DFT results

RbRhTe₂ (R-3m, #166), in the unit cell of KRhTe₂
functional: r2SCAN
average nearest-neighbour interatomic distance: 2.895 Å
mean distance between the rubidium site and the 6 closest atoms: 3.509 Å

Al₅As₃P₂ (I-4m2, #119)
functional: DD-r2SCANH
computed lowest direct bandgap: 2.509 eV

NiSn (P63/mmc), +1.5% uniaxial strain along [0001]
functional: PBEsol
remark: without LO-TO splitting
highest-frequency Γ mode without LO–TO splitting: 250 1/cm

NbRhPtPd (I-4m2), on the lattice of NbRhPtCu
functional: LDA
computed E_gap: 0.00 eV

CSi₇ (R3, #146)
functional: PBEsol
density of states N(E) averaged over approximately EF ± 0.2 eV: 0.162 states/eV per atom

zinc blende cadmium selenide (F-43m, #216), [110] axis strained by +3%, remaining dimensions unchanged
functional: N12
remark: without LO-TO splitting
highest-frequency Γ mode without LO–TO splitting: 155 1/cm
experiment: unstrained CdSe (zincblende, F-43m): zone-centre TO phonon = 169 cm⁻¹ (300 K)

PPt₃Y (P4mm, #99), (001) in-plane biaxial strain of -3%, no out-of-plane cell relaxation
functional: HSEsol
lowest ω_opt(Γ) (< 0 if imaginary): 94.02 1/cm

Lu₃MgY₂ (P4/mmm, #123)
functional: LDA
density of states N(E) averaged over approximately EF ± 0.2 eV: 1.325 states/eV per atom

BiNaSrZn (F-43m, #216), in the unit cell of NaSrHgBi
functional: SevenNet-0 (machine-learned potential)
remark: without LO-TO splitting
highest-frequency Γ mode without LO–TO splitting: 111 1/cm

C₃W₄ (I4/mmm, #139)
functional: MACE-MPA-0 (machine-learned potential)
remark: without LO-TO splitting
highest-frequency Γ mode without LO–TO splitting: 616 1/cm

CaPt₂Sn (P4/mmm, #123)
functional: HSE06
remark: without LO-TO splitting
highest-frequency Γ mode without LO–TO splitting: 240 1/cm

WGeSi (F222)
functional: PBEsol
speed of sound (longitudinal, polycrystalline): 5.571 km s⁻¹
polycrystalline transverse sound velocity: 3.030 km s⁻¹
θD from the mean sound velocity: 416.1 K

GaH₁₂NSn₃ (R3m, #160)
functional: HSE06+D3
average volume per atom: 15.3 Å^3/atom

BeCd₃S₃Te (R3m, #160)
functional: PET-MAD-S 1.6 (machine-learned potential)
elastic constant C44: 19.63 GPa
Hill-averaged Poisson ratio: 0.335
speed of sound (longitudinal, polycrystalline): 4.233 km s⁻¹
polycrystalline transverse sound velocity: 2.109 km s⁻¹
θD from the mean sound velocity: 243.5 K

Ca₄O₅Zn (I4, #79), [001]–[110] shear strain: +3.6%
functional: HISS
lowest ω_opt(Γ) (< 0 if imaginary): 101.0 1/cm

CdTl2SiSe4 (I-42m)
functional: SOGGA11
remark: doubtful: it relaxed to a cell whose proportions differ from the given one's by over 8%
E_form: -0.43 eV/atom

O₅SSeTl₂ (P1, #1)
functional: LDA
remark: doubtful: it includes the strain energy of another functional's geometry
E_form: -1.12 eV/atom

BaZrTe3 (Cmmm)
functional: MACE-MPA-0 (machine-learned potential)
remark: without LO-TO splitting
highest-frequency Γ mode without LO–TO splitting: 173 1/cm

Ti2MoRu (Fm-3m)
functional: LDA
average volume per atom: 14.3 Å^3/atom

Ga₂N₂Ti₃V (P3m1, #156)
functional: r2SCAN
computed E_gap: 0.00 eV

Ge₄Mn (Im-3m, #229)
functional: r2SCAN
computed E_gap: 0.00 eV

BaSiO3 (R-3m), -4.5% uniaxial strain along [1-100], other dimensions held
functional: PBEsol
lowest ω_opt(Γ) (< 0 if imaginary): 112.9 1/cm
average high-frequency dielectric constant: 4.008
static refractive index n(0) averaged over directions: 2.002
experiment: unstrained BaSiO3 (amorphous): refractive index = 1.646 (at 589 nm)

Cu2SiS2Te (Imm2), at 12 GPa
functional: HSE06
computed lowest direct bandgap: 1.886 eV

GeNi₄Si (P4/mmm, #123)
functional: AM05
remark: doubtful
density of states N(E) averaged over approximately EF ± 0.2 eV: 0.399 states/eV per atom

Bi₂OS₂ (P4/nmm, #129), (110) in-plane biaxial strain of -1.5%
functional: MACE-MPA-0+D3(BJ) (machine-learned potential)
remark: without LO-TO splitting
highest-frequency Γ mode without LO–TO splitting: 517 1/cm

HgLi₂Te₂ (I4/mmm, #139)
functional: LDA
E_form: -0.47 eV/atom

AsS₂Sc (P1, #1)
functional: PBEsol
mh* (harmonic average over directions): 0.793 m0
Hill-averaged shear modulus GH: 16.44 GPa
Young's modulus (Voigt–Reuss–Hill average): 43.10 GPa
Hill-averaged Poisson ratio: 0.311
speed of sound (longitudinal, polycrystalline): 4.231 km s⁻¹

ThCr2Si2-type Co₂LaP₂, at 4 GPa
functional: PBEsol+DMFT
maximum PM-phase persistent d-shell moment: 0.350 μB
maximum short-time (τ = 0) d-shell moment: 1.402 μB
quasiparticle mass enhancement: 1.585

GaAlIn2Sb4 (Cm)
functional: rSCAN
remark: doubtful: it includes the strain energy of another functional's geometry
E_form: -0.24 eV/atom

CuZn3Te4 (P-43m), +2% biaxial strain in the (110) plane
functional: PBEsol
lowest ω_opt(Γ) (< 0 if imaginary): 55.65 1/cm

AlGaSSe₂ (Cc, #9), (001) in-plane biaxial strain of -1.5%
functional: OFR2
average volume per atom: 22.8 Å^3/atom

mercuric fluoride (Pnma, #62), +2% [100] uniaxial strain
functional: HSE06
maximum first-shell bond length around fluorine: 2.464 Å
average Poisson strain: -1.471 %